DFT results

## [Ti(C₂O₄)₃]²⁻ dianion in the aqueous phase, octahedral, singlet, ligand bound by 6 carboxyl O; ligand, in any protonation state: oxalate
B3LYP-D4/C-PCM with 12 explicit outer waters results
mean titanium–carboxyl oxygen bond length: 1.968 angstrom
count of donated hydrogen bonds to outer-sphere water: 0.00
number of H-bonds accepted by the solute from the outer waters: 8

## aqueous [TiO(C2H5NO2)2(H2O)3]²⁺, octahedral, singlet, ligand bound by 2 carboxyl O, protonated at amine N ×2; ligand, in any protonation state: glycinate
B3LYP-D4/C-PCM with 12 explicit outer waters results
mean titanium–carboxyl oxygen bond length: 2.283 angstrom
⟨r(Ti–O_oxo)⟩: 1.631 angstrom
average Ti–O distance to the coordinated water molecules: 2.053 angstrom
count of donated hydrogen bonds to outer-sphere water: 7
number of H-bonds accepted by the solute from the outer waters: 3